{"formula": "ZnTe", "sg": "F-43m", "case": "Cl on Te's site next to Cl on Te's site", "xc": "hybrid DFT (HSE06)", "metastable transition level ε(+2/+1) measured from the VBM [eV]": 1.59, "metastable transition level ε(+2/+1) measured down from the CBM [eV]": 0.65}
{"formula": "AlN", "case": "H interstitial paired with a H interstitial (H_i–H_i)", "xc": "DFT (r2SCAN)", "metastable transition level ε(+2/+1) measured from the VBM [eV]": 2.97, "metastable transition level ε(+1/0) measured from the VBM [eV]": 0.35, "metastable transition level ε(0/−1) measured from the VBM [eV]": 4.85, "metastable transition level ε(−1/−2) measured from the VBM [eV]": 2.37}